DFT results

diamond cubic Si [Fd-3m], Al on Si's site next to interstitial Na, in its lowest form at each charge
functional: DFT (r2SCAN)
Ω$_{rel}$ at q = 0: 19.1 Å^3
dE_f/dε for biaxial strain in the (001) plane, tension positive, q = 0: -146 meV/%
lowest slope of formation energy vs. tensile strain among defect orientations, uniaxial stress along [110], charge 0: -73 meV/%
maximum ∂E$_{form}$/∂ε over orientations, uniaxial tension along [110] with lateral relaxation, charge state 0: -64 meV/%

Si–C bond cleavage by aqueous HF$_{2}$⁻ in the low-k organosilicate cluster model Si(OH)F$_{2}$-CH$_{3}$, 3 further explicit waters, etchant at 1 mol/L, associative path
functional: PBE0-D3(BJ)/SMD//B3LYP-D4
remark: this method missed its lab check
Gibbs free energy of association of the separated reactants into the reactant complex at 25 °C: 17.1 kJ mol⁻¹
Gibbs free energy of the first transition state (Si-F bond formation) relative to the separated reactants at 25 °C: 37.3 kJ mol⁻¹
relative Gibbs energy of intermediate 1 (adduct, 25 °C, separated reactants = 0): 20.9 kJ mol⁻¹
G$_{rel}$ of the second TS (H transfer and Si–F bond formation, 25 °C, zero at the isolated reactants): 81.4 kJ mol⁻¹
ΔG of the second intermediate vs. separated reactants (adduct, 25 °C): 77.7 kJ mol⁻¹
ΔG(TS3, 3 H transfers) vs. separated reactants at 25 °C: 83.1 kJ mol⁻¹